Task: estimate the harmonic transition-state theory on RPBE//rev-vdW-DF2 result for the dissociation of adsorbed H2 into 2 adsorbed H on Co/Si-terminated CoSi(100) precovered with H at 17.9 atoms/nm² (supercell area of 1.17 nm²) (remark: getting through the layer probably has a higher barrier).
Answer: log10 of the forward rate constant in s⁻¹ (200 °C) 7.2, log10 of the forward rate constant in s⁻¹ (300 °C) 7.7, log10 of the forward rate constant in s⁻¹ (400 °C) 8.0, log10 of the backward rate constant in s⁻¹ (300 °C, per site at unit coverages) 13.1 and log10 of the reaction probability per collision from the gas (300 °C, if the layer doesn't block it) -4.9

Q: What does r2SCAN give for an O atom (neighbours Ga at 1.86 Å (which has 4 O), In at 2.25 Å (5 O), In at 2.35 Å (6 O), In at 2.41 Å (6 O); 2.4 Å from the defect) at an O vacancy (charge 0; the missing O was bonded to 1 In and 2 Ga; nearest metals Ga at 1.7 Å, Ga at 2.0 Å, In at 2.4 Å, In at 2.9 Å and Ga at 3.7 Å) in amorphous indium-gallium oxide (2:1 In:Ga) (remark: such values missed their lab check; a learned potential made the glass; it may ionize in a larger cell; the sign means little, as η is near 1)?
A: The quadrupole coupling C_Q of ¹⁷O is -3.57 MHz and the field-gradient asymmetry η is 0.94.

Task: estimate the ωB97X-D3(BJ) result for the oxidative addition reaction Co(CO)3 + HBr → CoHBr(CO)3 in the gas phase.
Answer: Hirshfeld charge on the Co in the first reactant 0.06 e, Br-H distance (reacting bond in the second reactant) 1.42 Å, Br-H Mayer bond order (reacting bond in the second reactant) 0.99 and Hirshfeld charge on the Br in the second reactant -0.10 e

Q: What does rev-vdW-DF2 give for an ordered monolayer of the silanetriol C7H10O3Si (O-H* + R-Si(OH)3 → O-Si(OH)2R* + H2O, R = benzyl) on fully OH-capped 4H-SiC(0001) surface, one OH per topmost Si (grafting density 4.07 molecules/nm², 2 per simulation cell) (remark: this kind of calculation missed its lab check; on the hexagonally stacked one of this polytype's two terraces; such changes were mostly too negative; the silanes aren't cross-linked; the uncoated slab has two close forms, which differ in work function)?
A: The change in work function on coating (the step in the vacuum level, with no band bending) is 1.06 eV.

Q: What does rev-vdW-DF2 give for the reaction Si2H6* → 2 SiH3* on Si-terminated NiSi2(111) precovered with 7.8 CO per nm² (1.15 nm² cell) (remark: the layer has a lower arrangement that the search missed; counts from the reactant's rearranged layer; the top may be too high, as its layer is in a higher form than the reactant's; the layer is metastable)?
A: The Si-Si distance in the transition state (breaking bond) is 2.61 Å, the magnitude of the transition state's imaginary frequency (rigid slab) is 188 cm-1, the net Bader charge on the adsorbate in the transition state is 0.12 e and the zero-point correction to the forward barrier is -0.02 eV.

Task: estimate the r2SCAN with semicore states result for an In atom (bonded to 5 O at 2.07 to 2.24 Å) in amorphous In2O3 (defect-free, quenched sample 7) (remark: such values missed their lab check, which had only other elements; a learned potential made the glass).
Answer: quadrupole coupling C_Q of ¹¹⁵In 217 MHz

Q: What does LAK on r2SCAN geometries give for an In atom (bonded to 6 O at 2.16 to 2.23 Å) in amorphous indium-zinc oxide (2:1 In:Zn) (sample 5, generated by quenching, no defect introduced) (remark: such values missed their lab check, which had only other elements; a learned potential made the glass)?
A: The quadrupole coupling C_Q of ¹¹⁵In is -128 MHz.

Q: What does G0W0@ωB97X-D3(BJ)//ωB97X-D3(BJ) give for gaseous ScCl3 (name: scandium trichloride) (remark: not checked against measurements)?
A: The binding energy of occupied level 1 (counted from the highest, with levels of like energy grouped) is 11.8 eV, the binding energy of occupied level 2 (counted from the highest, with levels of like energy grouped) is 12.4 eV, the binding energy of occupied level 3 (counted from the highest, with levels of like energy grouped) is 13.0 eV, the binding energy of occupied level 4 (counted from the highest, with levels of like energy grouped) is 13.5 eV and the binding energy of occupied level 5 (counted from the highest, with levels of like energy grouped) is 24.5 eV.

Q: What does r2SCAN+rVV10//rev-vdW-DF2 give for the reaction Ru(dmbd)(CO)3* → Ru(CH3C(CH2)C(CH2)CH2)(CO)3* + H* on Al-terminated RuAl(100) precovered with 4.3 C2H5 per nm² (1.61 nm² cell, dmbd: 2,3-dimethylbutadiene) (remark: the same calculation in rev-vdW-DF2 missed its lab check on clean surfaces' barriers)?
A: The activation barrier from the adsorbed reactant is 1.89 eV and the energy of the transition state relative to the gas-phase reactant is 1.23 eV.

Task: estimate the rev-vdW-DF2 result for decomposition of adsorbed SiF(CH3)3 to adsorbed SiF(CH3)2 and adsorbed CH3 on the W(110) surface (remark: not checked against measurements).
Answer: reaction energy (each species adsorbed separately) -1.08 eV

Q: What does r2SCAN+rVV10 give for Hf(NEtMe)4 adsorbed on bare β-Si3N4(0001) (molecularly adsorbed at 0.67 per nm²) (remark: partly dissociated, with a bond stretched by over 18%; the surface is metastable, as it has a lower form)?
A: The net Bader charge on the adsorbate is -0.28 e and the vacuum level shift on adsorption is -1.41 eV.

Task: estimate the PBEsol ΔSCF on r2SCAN+rVV10 geometries result for a surface Ti atom (bonded to 6 O; 1.5 Å below the adsorbate-free surface's top heavy atom) beside intact adsorbed Hf(OMe)4 on OH-terminated anatase TiO2(001) (4.7 terminal OH nm⁻²) (θ = 0.78 nm⁻²) (remark: its lab check passed, but had no case like this; the real surface's full reconstruction is left out; its calibration, in a metal, may not carry over; less sure for a transition metal in a compound).
Answer: core-level Ti 2p3/2 binding energy (from the vacuum level of the adsorbate-free surface, calibrated to one measured line) 463.00 eV

Q: What does RPBE give for a single Ru adatom at an A step (square microfacet) of Ru(0001) whose edge carries Si in every third site (remark: functionals disagree on its spin; the added element's arrangement is assumed)?
A: The energy at the step's foot relative to the terrace is -0.983 eV.

Task: estimate the rev-vdW-DF2 result for the band of the Si-O stretch of OH bonded to Al and Si (one mode per cell) at the reacting site before the step Al-O-H* + Hf(NMe2)4 → Al-O-Hf(NMe2)3* + HNMe2 (earlier: AlMe3 monomer binds at O-H and loses Me as CH4, then H2O replaces the grafted group's Me with OH, releasing CH4 (twice)) on hydroxylated (101) face of α-cristobalite SiO2 with 4.9 OH nm⁻² present as single silanols (1.6 nm² surface cell) (remark: not checked against measurements; less sure, as it couples to atoms that were held).
Answer: infrared intensity (per cell, field normal to the surface) 18 km/mol

Task: estimate the B2GP-PLYP-D3(BJ)//ωB97X-D3(BJ) result for the gas-phase dissociative ionization e⁻ + Cu(nacnac)(OH2) → Cu(nacnac) + H2O⁺ + 2 e⁻ (nacnac: N,N'-dimethyl-2,4-pentanediiminato) (remark: not checked against measurements).
Answer: thermochemical threshold energy at 0 K 12.74 eV

Task: estimate the HSE06 result for a K-on-Si substitution (K_Si) in zircon-type ZrSiO4 (remark: the host's gap may be too narrow).
Answer: transition level above valence band (+2/+1) 1.70 eV, transition level below conduction band (+2/+1) 4.76 eV, transition level above valence band (-1/-3) 3.08 eV and transition level below conduction band (-1/-3) 3.38 eV

Task: estimate the r2SCAN result for a Sb-site vacancy (V_Sb) in gallium antimonide (total magnetic moment 1 μB for q = 0 and 0 μB for q = -1) (remark: one charge is never the lowest (negative U); the same atoms are lower as another defect; one vibration describes it poorly; from an extrapolated curve; such values missed their lab check).
Answer: Huang Rhys factor (charge 0, from the geometry of charge -1) 44

Q: What does rev-vdW-DF2 give for Cu(CH3C(O)CHC(CH2)O) adsorbed on Al/Cu-terminated η2-CuAl(001) (axes b < c < a) (remark: this method missed its lab check)?
A: The formation energy (against Cu(s), CH4(g), H2O(g) and H2(g)) is 3.37 eV.

Task: estimate the HSE06 result for vanadium (V, which isn't a vacancy) on Zn's site in MgZnSe2 (P-4m2) (an ordered alloy) (remark: this method missed its lab check on levels).
Answer: emission width at 300 K (hole capture at charge 0) 0.38 eV

Task: estimate the r2SCAN+rVV10 on rescaled r2SCAN geometries result for F in an interstitial position (F_i) in cubic titanium carbide (Fm-3m) (kick-out configuration with F on the C site, in equilibrium with 1 bar F2, provided no compound precipitates) (remark: not checked against measurements; beyond the dilute limit, so only a formal value).
Answer: log10 of the solubility in F atoms per host atom (100 °C) 8.3, log10 of the solubility in F atoms per host atom (400 °C) 3.0 and log10 of the solubility in F atoms per host atom (800 °C) 0.6

Q: What does PBEsol ΔSCF on r2SCAN+rVV10 geometries give for a surface Hf atom (bonded to 6 O; 1.6 Å below the adsorbate-free surface's top heavy atom) beside the adsorbed product of the step O-H* + (O)2Hf(NMe2)2* → (O)3Hf(NMe2)* + HNMe2 (earlier: Hf(NMe2)4 binds at O-H and loses NMe2 as HNMe2, then the grafted group loses NMe2 as HNMe2 to another O-H) on OH-terminated m-HfO2(001) (7.6 bridging OH nm⁻²) (θ = 0.95 nm⁻²) (remark: its lab check passed, but had no case like this; its calibration, in a metal, may not carry over; the product may have lower forms; less sure for a transition metal in a compound)?
A: The core-level Hf 4f7/2 binding energy (from the vacuum level of the adsorbate-free surface, calibrated to one measured line) is 21.02 eV.

Task: estimate the RPBE on rescaled rev-vdW-DF2 geometries result for a ferromagnetic Ni(100) slab with one Rh-for-Ni substitution 3.4 Å below the surface (remark: the same calculation in rev-vdW-DF2 missed its lab check on pure metals).
Answer: substitution energy (Rh taken from solid Rh, Ni returned to ferromagnetic solid Ni) 0.09 eV and segregation energy (from the like site 5.2 Å deep, negative if this site is favored) 0.00 eV

Task: estimate the r2SCAN on HSE06 geometries result for an Ag-on-Mg substitution (Ag_Mg) in magnesium oxide (charge +2, spin 1/2, about D4h symmetry).
Answer: net spin on all the Ag atoms 0.32 electrons, net spin on all the Mg atoms 0.01 electrons and net spin on all the O atoms 0.67 electrons

Q: What does LAK on r2SCAN geometries give for a Zn atom (bonded to 4 O; 3.54 Å from the defect) at an O vacancy holding two H (charge 0; as two H on metals; the missing O was bonded to 2 Ga and 1 Zn; nearest metals Ga at 1.7 Å, Ga at 2.0 Å, Zn at 2.4 Å, Zn at 3.0 Å and Zn at 3.3 Å) in amorphous gallium-zinc oxide (1:1 Ga:Zn) (remark: such values missed their lab check; a learned potential made the glass)?
A: The quadrupole coupling C_Q of ⁶⁷Zn is 25.6 MHz.

Task: estimate the HSE06 on r2SCAN geometries result for an O atom (bonded to 2 Ga; 3.58 Å from the defect) at interstitial H (charge +1; as a hydroxyl; nearest metals Ga at 2.4 Å, In at 2.7 Å, Ga at 3.0 Å, Zn at 3.1 Å and Ga at 3.4 Å) in amorphous In-Ga-Zn oxide (In:Ga:Zn = 1:4:1) (remark: such values missed their lab check; a learned potential made the glass).
Answer: quadrupole coupling C_Q of ¹⁷O -5.39 MHz

Task: estimate the PBEsol ΔSCF on r2SCAN+rVV10 geometries result for a Cl atom (in Cl2Nb; bonded to Nb, and to Mo of the surface; one of 2 alike) of reacted NbCl5 (split into Cl2Nb (on Mo) and 3 × Cl (on Mo)) on clean (110) surface of molybdenum (θ = 0.89 nm⁻²) (remark: not checked against measurements; other products may be lower).
Answer: core-level Cl 2p3/2 binding-energy shift (relative to Cl bonded to Nb in gaseous NbCl5, a mean over 5 such atoms, after adding the adsorbate-free surface's work function) -2.04 eV

Task: estimate the PBEsol on HSE06 geometries result for the Mg–Ta complex (Mg_Hf–Ta_Hf) in ordered Hf0.5Zr0.5O2 (Pc) (polar orthorhombic phase, Hf and Zr in alternate (001) planes, charge -2, spin 1/2, about C1 symmetry, nucleus: O with 1 Ta at 2.01 Å and 2 Zr at 2.07 to 2.15 Å, 2.01 Å from the atom with the most spin) (remark: the sign means little, as η is near 1).
Answer: quadrupole coupling eQVzz/h of ¹⁷O 1.16 MHz

Q: What does r2SCAN give for Sn-alloyed polar Pca2₁ HfO2 with Sn on 6.25% of cation sites ((111) epitaxial film, biaxial strain of 0%, alloy modelled by one Hf30Sn2O64 SQS, spatially uniform switching where the spacer layers turn polar and the polar layers turn into spacers) (remark: not checked against measurements)?
A: The switching barrier is 49.8 meV per formula unit, the energy of the reversed state relative to the start, with the dopants left in place is 0.0 meV per formula unit and the spontaneous polarization (half the charge switched along c) is 50.2 μC/cm².

Task: estimate the r2SCAN result for tetragonal tantalum trialuminide (I4/mmm) (D0₂₂, [001] uniaxial compression, all other stress components zero).
Answer: volume change (at 0.8% compressive strain) -0.5 %, volume change (at 2% compressive strain) -1.3 %, volume change (at 4% compressive strain) -2.6 %, volume change (at 6% compressive strain) -3.6 %, volume change (at 8% compressive strain) -4.6 % and volume change (at 10% compressive strain) -5.4 %

Task: estimate the binary-encounter-Bethe (BEB) theory on G0W0 levels//ωB97X-D3(BJ) result for gaseous GaMe(O2CH) (name: (formato)(methyl)gallium) (remark: this method missed its lab check).
Answer: peak total electron-impact ionization cross section 11.5 Å²

Q: What does r2SCAN ΔSCF on r2SCAN+rVV10 geometries give for a Co atom (in C2CoNO3; bonded to 2 C and N, and to 2 Ir of the surface) of reacted Co(CO)3(NO) (split into C2CoNO3 (on Ir) and CO (on Ir)) on clean (111) surface of iridium (θ = 0.98 nm⁻²) (remark: not checked against measurements; other products may be lower; less sure for a transition metal in a compound)?
A: The core-level Co 2p3/2 binding-energy shift (relative to Co bonded to N and 3 C in gaseous Co(CO)3(NO), after adding the adsorbate-free surface's work function) is -3.28 eV, the initial-state part of the Co 2p3/2 shift (relative to Co bonded to N and 3 C in gaseous Co(CO)3(NO), after adding the adsorbate-free surface's work function) is -0.46 eV and the final-state (screening) part of the Co 2p3/2 shift (relative to Co bonded to N and 3 C in gaseous Co(CO)3(NO), after adding the adsorbate-free surface's work function) is -2.82 eV.

Q: What does r2SCAN-D4/SMD//B3LYP-D4 give for Si–O bond cleavage in Si(OH)2F-OSi(OH)3 (a cluster model of SiO2) by HF in aqueous solution (4 additional explicit H₂O, etchant at 1 mol L⁻¹, alternative pathway (associative) rather than the lowest found) (remark: this method missed its lab check)?
A: The Gibbs energy barrier at 25 °C (largest rise from the reactants or any minimum reached first) is 32.5 kJ/mol.